Crystal	Functional	Remark	Result
dissociation of adsorbed HCl into adsorbed Cl and H on Co/Si-terminated CoSi2(110)	harmonic transition-state theory on rev-vdW-DF2	this method missed its lab check on barriers	log10 of the forward rate constant in s⁻¹ (200 °C) 11.8; log10 of the forward rate constant in s⁻¹ (300 °C) 11.8; log10 of the forward rate constant in s⁻¹ (400 °C) 11.8; log10 of the backward rate constant in s⁻¹ (300 °C, per site at unit coverages) 3.6; log10 of the reaction probability per collision from the gas (300 °C) -0.4
reaction BC* → B* + C* on Si-terminated PtSi(011) (axes b < a < c)	harmonic transition-state theory on r2SCAN+rVV10//rev-vdW-DF2	the same calculation in rev-vdW-DF2 missed its lab check on barriers; the surface itself rearranges; a much lower path may exist	log10 of the forward rate constant in s⁻¹ (200 °C) -13.0; log10 of the forward rate constant in s⁻¹ (300 °C) -8.4; log10 of the forward rate constant in s⁻¹ (400 °C) -5.2; log10 of the backward rate constant in s⁻¹ (300 °C, per site at unit coverages) 1.8